Simulation summary

According to RPBE on r²SCAN geometries, one impact of a neutral 50 eV Xe atom on bare (100) face of Si with tilted dimers in p(2×2) periodicity (incident along the normal, aimed at a point 0.1 Å from the highest Si atom, on a line that passes 0.10 Å from Si at the top and 1.82 Å from Si 1.4 Å below the top, slab at 0 K) (remark: not checked against measurements; the slab is thin for this impact; not converged with the k-mesh; one trajectory, not a mean) has a net energy change after the Xe impact: relaxed slab with the Xe plus whatever left it at rest, minus pristine slab plus free Xe of 14.73 eV.